Simulation summary

Ca$_4$SiN$_4$ [P$\bar{1}$, no. 2] / r2SCAN meta-GGA / mean Bader basin volume (Ca) 12.9 Å³ / mean Bader basin volume (Si) 3.7 Å³ / mean Bader basin volume (N) 18.8 Å³
ZrFe$_4$Pd [F$\bar{4}$3m, no. 216] / r2SCAN meta-GGA / volume 13.9 Å³/atom
V$_3$AsSe$_3$ [P6$_3$/m, no. 176] / r2SCAN meta-GGA / net moment 0.00 μB/atom
V5Cr [Cmmm] / r2SCAN meta-GGA / mean interband ε2 from 800 to 2500 nm 30
FeRh5Cu2 [I4/mmm] / r2SCAN meta-GGA (remark: metallic, and in good metals electrons carry most of the heat) / bulk over shear modulus 2.33 / longitudinal sound speed 5.66 km/s / transverse sound speed 2.95 km/s / mean sound speed 3.31 km/s / Debye temperature 418 K / minimum lattice thermal conductivity 1.2 W/(m K)
C$_{12}$H$_{20}$N$_2$O$_2$ [C2/c, no. 15] / r²SCAN+rVV10 / energy of formation -0.14 eV/atom
ordered Zr$_{0.5}$Ti$_{0.5}$Cu [Fm$\bar{3}$m, no. 225] / r2SCAN meta-GGA / interband ε2 (3 eV) 10 / interband ε2 (5 eV) 8.8
AgBr$_4$Cl [P$\bar{1}$, no. 2] / r²SCAN+rVV10 / energy of formation -0.16 eV/atom
Nb$_2$Te [P4/nmm, no. 129] / r²SCAN+rVV10 / bulk modulus 73 GPa
Pu$_2$Br$_5$ [P2$_1$/m, no. 11] / r²SCAN+rVV10 / net moment 1.57 μB/atom
K2RuONBr5 [Pnma] / r²SCAN+rVV10 shifted to the HSE06 gap / refractive index at 589 nm (along a) 2.09 / refractive index at 589 nm (along b) 2.00 / refractive index at 589 nm (along c) 2.15
Sc$_2$HfZn$_2$ [Cmcm, no. 63] / r2SCAN meta-GGA / states at the Fermi level per eV per atom of its element (Sc 3d) 1.19 / states at the Fermi level per eV per atom of its element (Hf 5d) 1.25 / states at the Fermi level per eV per atom of its element (Zn 3d) 0.026
Na$_2$CoU$_2$(C$_2$O$_4$)$_6$·4H$_2$O [P$\bar{1}$, no. 2] / r²SCAN+U / bulk over shear modulus 2.13 / longitudinal sound speed 4.54 km/s / transverse sound speed 2.44 km/s / mean sound speed 2.72 km/s / Debye temperature 364 K / minimum lattice thermal conductivity 1.1 W/(m K)
Mg$_4$RhZn [I4/mcm, no. 140] / r2SCAN meta-GGA / interband ε2 (3 eV) 9.7 / interband ε2 (5 eV) 3.0
Zn$_3$Ga$_2$Cr$_{12}$Se$_{24}$ [I$\bar{4}$m2, no. 119] / r2SCAN meta-GGA / hole mass (in the ab plane) 4.4 m_e / hole mass (along c) 21 m_e
CoPd$_3$ [I4/mmm, no. 139] / r2SCAN meta-GGA / mean Bader basin volume (Co) 11.0 Å³ / mean Bader basin volume (Pd) 15.3 Å³
Ra$_2$PdO$_3$ [Immm, no. 71] / r2SCAN meta-GGA / electron density of states mass 1.0 m_e / effective density of conduction states at 300 K 2.6e+19 per cm³ / distance to the next conduction band 2.53 eV / hole mass 1.8 m_e / hole density of states mass 3.7 m_e / effective density of valence states at 300 K 1.8e+20 per cm³
TlSbH$_2$Cl$_8$ [P$\bar{1}$, no. 2] / HSE06 hybrid DFT / calculated band gap 3.18 eV
Ba$_2$GeSb$_2$ [P2$_1$/c, no. 14] / r²SCAN+rVV10 / mean Bader charge (Ba) 1.29 e / mean Bader charge (Ge) -0.30 e / mean Bader charge (Sb) -1.14 e
Tl$_2$Co(SeO$_4$)$_2$·6H$_2$O [P2$_1$/c, no. 14] / HSE06 hybrid DFT / calculated least direct gap 4.73 eV / calculated band gap with spin-orbit coupling 4.60 eV
CaZn$_2$Sn$_2$ [P4/nmm, no. 129] / r2SCAN meta-GGA / states at the Fermi level 0.20 per eV per atom
BaLa3Mn4O10 [Cc] / HSE06 hybrid DFT / calculated least direct gap 1.72 eV
CuTeF$_6$ [C2/c, no. 15] / r²SCAN shifted to the HSE06 gap / onset of direct absorption at 1 per μm 3.18 eV / calculated onset above band gap 0.10 eV / onset of direct absorption at 10 per μm 3.18 eV / direct absorption at 589 nm 0.00 per μm / efficiency of an ideal solar cell 0.5 μm thick by direct absorption 2.8 %
Ta$_2$Ir$_2$AlSb [I$\bar{4}$2d, no. 122] / r²SCAN shifted to the HSE06 gap / calculated onset above band gap 0.38 eV / onset of direct absorption at 10 per μm 2.29 eV / direct absorption at 589 nm 3.2 per μm / efficiency of an ideal solar cell 0.5 μm thick by direct absorption 22.1 %
VNiAl [Cmcm] / r2SCAN meta-GGA / mean Bader basin volume (V) 11.6 Å³ / mean Bader basin volume (Ni) 17.8 Å³ / mean Bader basin volume (Al) 7.9 Å³
Na$_4$Ba$_2$SrAs$_4$ [Immm, no. 71] / r²SCAN+rVV10 / mean electron mass 0.50 m_e
Tl$_4$InBr$_7$ [C2/m, no. 12] / r²SCAN+rVV10 shifted to the HSE06 gap / calculated onset above band gap 0.44 eV / onset of direct absorption at 10 per μm 4.27 eV / direct absorption at 589 nm 0.00 per μm / efficiency of an ideal solar cell 0.5 μm thick by direct absorption 5.2 %
Ni$_4$GaSi [Pmc2$_1$, no. 26] / r2SCAN meta-GGA / states at the Fermi level 0.34 per eV per atom
Nb4C3P [P63/mmc] / r2SCAN meta-GGA / mean Bader basin volume (Nb) 11.5 Å³ / mean Bader basin volume (C) 11.8 Å³ / mean Bader basin volume (P) 18.0 Å³
Ba$_2$SnSe$_2$S$_2$ [P2$_1$/m, no. 11] / r²SCAN+rVV10 / gap slope with pressure -28.2 meV/GPa / calculated gap slope with log volume 0.92 eV / calculated least direct gap slope with log volume 0.92 eV / hydrostatic bulk modulus 32.5 GPa
Cs$_3$NbSe$_4$ [Pnma, no. 62] / r²SCAN+rVV10 / hole mass (along a) 3.8 m_e / hole mass (along b) 5.3 m_e / hole mass (along c) 14 m_e
Mg2PtGa3 [P63/mmc] / r2SCAN meta-GGA / field gradient Vzz (Mg) 0.45 ×10²¹ V/m² / field gradient's asymmetry (Mg) 0.00 / quadrupole coupling size (Mg) 2.18 MHz / highest NQR line (Mg) 0.654 MHz / field gradient Vzz (Ga) -3.79 ×10²¹ V/m² / field gradient's asymmetry (Ga) 0.46